Computed values

Calculations on a C atom (bonded to H, 2 C and Ru, and to Ni of the surface) of intact adsorbed RuCp2 on clean (010) face of orthorhombic NiSi (Pnma, shortest axis b) (coverage = 0.89/nm2) with r²SCAN+rVV10 (remark: the thin slab distorts; the surface is metastable, as it has a lower form; partly dissociated, with a bond stretched by over 18%) yield an internuclear distance of the carbon-hydrogen bond of 1.14 Å, a shortest C-C bond distance of 1.40 Å, a maximum bond distance r_max(C–C) of 1.50 Å, an internuclear distance of the carbon-ruthenium bond of 2.32 Å, a d(C–Ni_surf) of 2.31 Å and a z coordinate relative to the highest non-hydrogen atom of the slab without adsorbate of 1.8 Å. With r²SCAN+rVV10, we obtain for a C atom (in CH3; bonded to 3 H, and to 3 Rh of the surface) of the adsorbed product of the step Pt(MeCp)Me3 → Pt(MeCp)Me2* + Me* on clean Rh(111) surface (coverage = 1.01/nm2) (remark: the product may have lower forms) an internuclear distance of the carbon-hydrogen bond of 1.12 Å, a shortest C(adsorbate)–Rh(surface) bond length of 2.23 Å, a longest adsorbate–surface C–Rh bond of 2.27 Å and a z coordinate relative to the highest non-hydrogen atom of the slab without adsorbate of 1.7 Å.